First-principles data

[PBEsol] LiEuBi intermetallic (space group P63/mmc): total magnetic moment per atom = 2.3 μB/atom
[WC] manganese aluminum (MnAl) (space group P4/mmm), parallel spin alignment: total magnetic moment per atom = 1.1 μB/atom
[MS2] Y3MnAl3Pb2 (space group P-62m): total magnetic moment per atom = 0.3 μB/atom
[MS-B86bl] Y3Ni2MnAl3 intermetallic (space group P-62m), (0001) biaxial strain, ε = -2.25%: total magnetic moment per atom = 0.4 μB/atom